Simulation summary

With HSE06, we obtain for FeB4 (space group Immm) a density of states N(E) averaged over approximately E_F ± 0.2 eV of 0.117 states/eV per atom.

With MS-B86bl, we obtain for CaMn2As2 (space group P-3m1) (remark: not the ground state) a density of states N(E) averaged over approximately E_F ± 0.2 eV of 0.388 states/eV per atom, a spin polarisation of the electronic states near the Fermi level of -40.41 % and a maximum site-projected spin moment of 4.301 μ_B.